crystal  space group  case  method  result
BrFIn$_{2}$  P4/mmm  -  PET-MAD-S 1.6 (machine-learned potential)  bulk elastic modulus 21 GPa
AlMg  R-3m  -  MS2  density of states N(E) averaged over approximately E$_{F}$ ± 0.2 eV 0.419 states/eV per atom; average electron speed at the Fermi level 11.53 10⁵ m/s
MoSeTe  Pm  -  PBE+D3(BJ)  lattice constant a 6.143 Å; b 3.360 Å; lattice parameter c 13.07 Å; volumetric mass density 7.486 g cm⁻³; mean nearest-neighbour distance 2.623 Å; conventional-cell β 95.62 deg
hafnium(IV) oxide  Pca2$_{1}$  under uniaxial strain of +2.4% in the [100] direction  PET-OMat-S (machine-learned potential)  strain energy 5.349 meV per atom; uniaxial stress σ (positive in tension) 5.938 GPa